First-principles data

Ni_i migration in β-gallia (space group #12) (path: the lowest for long-range travel along one line, charge +1) was studied in HSE (remark: not checked against measurements), where its migration barrier equals 0.09 eV.

a freestanding (111)-oriented monoclinic ZrO2 (P21/c) thin film with a thickness of 5 cation layers (after replacement of 2 O with 2 NH per 49 Å² on each of the two surfaces) was studied in r²SCAN+rVV10 (remark: not checked against measurements), where its mean bond length of O bound to 3 cations (at the surface) equals 2.17 Å, its mean Bader charge of O bound to 3 cations (at the surface) equals -1.34 e, its mean bond length of O bound to 4 cations (at the surface) equals 2.22 Å and its mean Bader charge of O bound to 4 cations (at the surface) equals -1.34 e.